[r²SCAN] Pd5Ag2Au2 in P-1: bulk modulus B0 = 157 GPa
[r²SCAN] Sc2Pd2Zn3 in C2/m: bulk modulus B0 = 109 GPa
[r²SCAN] intermetallic NbCoRu in P63/mmc: bulk modulus B0 = 249 GPa
[r2SCAN+rVV10] lead scandium indium bromide (PbScInBr6) in P312: bulk modulus B0 = 19 GPa
[r²SCAN] intermetallic Ca2MgAu in P4/mmm: bulk modulus B0 = 34 GPa
[r²SCAN] delafossite AgInO2 in R-3m: bulk modulus B0 = 127 GPa
[r²SCAN] La6Mg2CO in Fm-3m: bulk modulus B0 = 54 GPa
[r²SCAN] intermetallic Sc8MgZr2 in C2/m: bulk modulus B0 = 57 GPa